DFT results

Task: estimate the hybrid DFT (HSE06) result for Ba$_2$SrO$_3$(10$\bar{1}$2) (P$\bar{3}$m1) (Ba$_2$SrO$_3$ termination above Ba$_2$SrO$_3$, from the bulk band edges).
Answer: E$_{vac}$ − E$_{CBM}$ 0.5 eV

Task: estimate the DFT (r2SCAN) result for Ag$_6$VF$_{12}$(0001) (R$\bar{3}$) (3 F termination above 3 F and 3 Ag, from the bulk band edges).
Answer: valence band maximum below the vacuum level 6.4 eV

Q: What does hybrid DFT (HSE06) give for As on Se's site in cristobalite-like GeSe2 (I-42d)?
A: The (+1/0) level relative to the valence band maximum is 0.45 eV, the (+1/0) level's depth below the conduction band minimum is 2.01 eV, the (0/-1) level relative to the valence band maximum is 1.38 eV and the (0/-1) level's depth below the conduction band minimum is 1.08 eV.

Q: What does DFT (r2SCAN) give for Sc$_4$ZrN$_5$(011) (Immm) (a half-occupied layer of Sc termination above N, Sc, N and Zr and, on the other side, a half-occupied layer of Sc termination above N, Sc, N, Sc, N and Zr)?
A: The avg. surface energy γ$_s$ is 2.17 J/m² and the half the trace of the mean surface stress tensor (tensile positive) is 1.0 N/m.

Q: What does r2SCAN with HSE06 band edges give for As on Ge's site in yavapaiite-type BaGe(PO4)2 (C2/m) (in the growth that favours it most)?
A: The formation energy with the Fermi level at midgap is 0.74 eV.

Task: estimate the r2SCAN with HSE06 band edges result for the point defect V$_{\mathrm{Ga}}$ in GaAl$_3$N$_4$ (Pmn2$_1$) (defect formation energy minimized over growth conditions).
Answer: formation energy with the Fermi level at midgap 6.56 eV

Task: estimate the r2SCAN+rVV10 result for Cs$_2$SiAs$_2$(130) (Ibam) (Cs termination above As and CsAs).
Answer: surface energy γ 0.2 J/m²

Task: estimate the hybrid DFT (HSE06) result for a random alloy of In$_x$Ga$_{1-x}$As (x = 0.489) (F$\bar{4}$3m).
Answer: calculated energy gap 0.8 eV

Task: estimate the DFT (r2SCAN) result for H interstitial migration in SnO$_2$ (rutile, singly positive) (remark: this method missed its lab check).
Answer: barrier height for migration in the [0 0 1] direction 0.76 eV

Q: What does r2SCAN+rVV10 give for Bi$_3$O$_2$S$_3$ (I4/mmm)?
A: The ΔH$_f$ is -0.8 eV per atom.

Task: estimate the DFT (r2SCAN) result for a nearest-neighbor V$_{\mathrm{N}}$–O$_{\mathrm{N}}$ pair in GaN.
Answer: E$_b$ (positive means attraction) for (O$_{\mathrm{N}}$–V$_{\mathrm{N}}$)$^{+4}$ from O$_{\mathrm{N}}^{+1}$ + V$_{\mathrm{N}}^{+3}$ -1.21 eV, E$_b$ (positive means attraction) for (O$_{\mathrm{N}}$–V$_{\mathrm{N}}$)$^{+2}$ from O$_{\mathrm{N}}^{+1}$ + V$_{\mathrm{N}}^{+1}$ -0.39 eV, E$_b$ (positive means attraction) for (O$_{\mathrm{N}}$–V$_{\mathrm{N}}$)$^{+1}$ from O$_{\mathrm{N}}^{+1}$ + V$_{\mathrm{N}}^{0}$ 0.21 eV and E$_b$ (positive means attraction) for (O$_{\mathrm{N}}$–V$_{\mathrm{N}}$)$^{0}$ from O$_{\mathrm{N}}^{+1}$ + V$_{\mathrm{N}}^{-1}$ 0.86 eV

Q: What does r2SCAN with HSE06 band edges give for the point defect N$_{\mathrm{O}}$ in Dion–Jacobson layered perovskite CsBa$_2$Ta$_3$O$_{10}$ (Wyckoff 2e, x = 0, y = 0.5, z = 0.5) (remark: further charges may be stable)?
A: The (0/-1) level relative to the valence band maximum is 1.49 eV and the (0/-1) level's depth below the conduction band minimum is 1.89 eV.